Simulation summary

crystal & symmetry & method & largest atom-resolved magnetic moment [μ_B] & saturation magnetization [T] & ferromagnetic stabilization energy relative to the lowest competing magnetic order [meV per magnetic atom] \\
\hline
NiCsBr3 & No. 221 & r2SCAN+rVV10 & 1.46 & 0.00 & -229 \\